First-principles data

formula	symmetry	method	bulk modulus [GPa]
YTh3	Pm-3m	DFT-PBEsol	56
GeC3Si12	Pm	PET-OMAD-S (machine-learned potential)	104
Nb3V3Ga2	R32	SevenNet-0 (machine-learned potential)	186
GaBAsSb	R3m	PET-MAD-S 1.6 (machine-learned potential)	81
ordered In0.25Ga0.75P0.5Sb0.5	Fmm2	SevenNet-l3i5 (machine-learned potential)	54
NiRhCuAl	Pmm2	MACE-MPA-0 (machine-learned potential)	163
ordered Mg0.5Zn0.5Se	R3m	PBEsol+D3	59
CoCu2	P-3m1	MACE-MPA-0 (machine-learned potential)	150
Bi7As	R3m	PET-MAD-S 1.6 (machine-learned potential)	30
zinc-blende Si0.5Sn0.5	-	DFT-PBEsol	62
ZrTa3C4	Pm-3m	PET-OMAD-S (machine-learned potential)	283
LaAc	P4/mmm	DFT (r2SCAN)	23